Calculated properties

Calculations on one F atom captured by the Ti monovacancy in cubic TiC (titanium carbide) in Fm-3m, No. 225 (F in V_Ti (5 Ti, 2 C nearby), displaced host C, solution energy with vacancy formation, F from HF, H2 released, μ_Ti = elemental Ti) with r2SCAN+rVV10 on rescaled r2SCAN geometries (remark: not checked against measurements) yield a solution energy E_sol excluding zero-point energy of 4.58 eV and a dissolution energy with r2SCAN zero-point correction of 4.53 eV.
Calculations on an Ni atom inserted into amorphous Zr2Al2O7 (charge state q = 0, lowest-energy site per supercell, averaged over supercells) with r2SCAN+rVV10 on r2SCAN geometries (remark: not checked against measurements; a learned potential made the glass; charge or spin leaves the guest in some cells) yield an insertion energy relative to bulk Ni of 2.06 eV and an insertion energy relative to an isolated Ni atom of -2.79 eV.
With HSE06 on r2SCAN geometries, we obtain for an Rh atom inserted into amorphous TiSi2O6 (defect charge +3, E_F at mid-gap, mean over cells (lowest-energy site in each)) (remark: not checked against measurements; a learned potential made the glass) an insertion energy relative to an isolated Rh atom of -1.68 eV.
Calculations on a lanthanum-on-iridium substitution (La_Ir) in cubic intermetallic IrAl in Pm-3m, No. 221 with PBEsol on r2SCAN geometries (remark: not checked against measurements; may not be converged with the cell's size) yield a dissolution energy of La with elemental bulk La and Ir as reference states of 5.92 eV.
With PBEsol on r2SCAN geometries, we obtain for an extra Y atom in amorphous Mo2C (relaxed from the largest voids, mean over sites) (remark: not checked against measurements; a learned potential made the glass) an insertion energy relative to bulk Y of 0.85 eV.
Calculations on an indium-on-rhodium substitution (In_Rh) in cubic intermetallic RhAl in Pm-3m, No. 221 with RPBE on r2SCAN geometries (remark: not checked against measurements; may not be converged with the cell's size) yield a dissolution energy of In with elemental bulk In and Rh as reference states of 4.36 eV.
Calculations on a lithium-on-aluminum substitution (Li_Al) in cubic intermetallic OsAl in Pm-3m, No. 221 with r²SCAN (remark: not checked against measurements) yield a dissolution energy of Li with elemental bulk Li and Al as reference states of 2.45 eV.
With r²SCAN, we obtain for an Ag atom inserted into amorphous Ta39Al14N47 (starting positions at the largest voids, after relaxation, mean over sites) (remark: not checked against measurements; a learned potential made the glass) an insertion energy relative to bulk Ag of 2.45 eV.
With r²SCAN, we obtain for a vanadium-on-tantalum substitution in hexagonal TaN (tantalum nitride) in P-62m, No. 189 (most stable of the symmetry-inequivalent sites) (remark: not checked against measurements; may not be converged with the cell's size) a dissolution energy of V with elemental bulk V and Ta as reference states of 0.43 eV.
With RPBE on rescaled r2SCAN geometries, we obtain for interstitial carbon (C_i) in cubic Au in Fm-3m, No. 225 (minimum-energy position, 4 Au around C, diamond as the C source) (remark: the same calculation in r2SCAN missed its lab check on heats of solution) a solution energy E_sol excluding zero-point energy of 4.09 eV.
With r2SCAN+rVV10 on r2SCAN geometries, we obtain for an Ir atom inserted into amorphous Ga2O3 (defect charge -1, E_F at mid-gap, mean over cells (lowest-energy site in each)) (remark: not checked against measurements; a learned potential made the glass; charge or spin leaves the guest in some cells) an insertion energy relative to bulk Ir of 4.00 eV and an insertion energy relative to an isolated Ir atom of -3.58 eV.
Calculations on one B atom captured by the N monovacancy in tetragonal Ta4N5 (tantalum nitride) in I4/m, No. 87 (minimum-energy N site, B bound to 5 Ta, vacancy formation energy included, B source α-rhombohedral B, removed N relative to the element) with r²SCAN (remark: not checked against measurements) yield a solution energy E_sol excluding zero-point energy of 1.95 eV.